Computed values

B on C's site next to B on C's site in 3C-SiC in F-43m (3C polytype, charge +1, spin 1/2, about Cs symmetry) was studied in r2SCAN on HSE06 geometries (remark: probably depends on the cell's size), where its integrated spin density summed over all B sites equals 0.20 electrons, its integrated spin density summed over all C sites equals 0.68 electrons and its integrated spin density summed over all Si sites equals 0.12 electrons. The complex formed by B incorporated on the Mg sublattice and Ti incorporated on the Mg sublattice in magnesia in Fm-3m, No. 225 (charge state +1, total spin 1, approximate point group C1) was studied in PBEsol on HSE06 geometries, where its integrated spin density summed over all B sites equals 0.03 electrons, its integrated spin density summed over all Mg sites equals 0.14 electrons, its integrated spin density summed over all O sites equals 0.30 electrons and its integrated spin density summed over all Ti sites equals 1.52 electrons. Si on B's site next to interstitial H in BN in F-43m (charge +1, spin 1/2, about C3v symmetry) was studied in DD-PBE0 on HSE06 geometries (remark: this charge is never the stable one), where its integrated spin density summed over all B sites equals 0.10 electrons, its integrated spin density summed over all H sites equals 0.47 electrons, its integrated spin density summed over all N sites equals 0.40 electrons and its integrated spin density summed over all Si sites equals 0.03 electrons.